Computed values

crystal	symmetry	system	method	remark	result
MoNi3	P63/mmc	-	optB88-vdW	-	near-Fermi-level density of states (DOS, window half-width ≈ 0.2 eV) 1.084 states/eV per atom; ΔE (vs. Pmmn phase) 59.61 meV atom⁻¹
Au₄Hf	I4/mmm	-	r2SCAN	-	near-Fermi-level density of states (DOS, window half-width ≈ 0.2 eV) 0.355 states/eV per atom
BaCaNbO₆Ta	F-43m	in the BaSrTaNbO₆ lattice	PBEsol	-	near-Fermi-level density of states (DOS, window half-width ≈ 0.2 eV) 0.259 states/eV per atom
Cd₂Hg₂S₃Te	P4mm	-	LDA	-	near-Fermi-level density of states (DOS, window half-width ≈ 0.2 eV) 0.187 states/eV per atom
Pt₂Se₄Te₂Ti	Cm	-	r2SCAN+D3(BJ)	-	near-Fermi-level density of states (DOS, window half-width ≈ 0.2 eV) 0.206 states/eV per atom
Bi₄Ca₂HgMg	I-4m2	-	HSE06	doubtful: the k-mesh, or the interpolation on it, may be too coarse	near-Fermi-level density of states (DOS, window half-width ≈ 0.2 eV) 0.075 states/eV per atom
NiSn₂	I4/mcm	-	MS2	-	near-Fermi-level density of states (DOS, window half-width ≈ 0.2 eV) 0.445 states/eV per atom
O₂SbSc₂	I4/mmm	-	BLYP	-	near-Fermi-level density of states (DOS, window half-width ≈ 0.2 eV) 0.122 states/eV per atom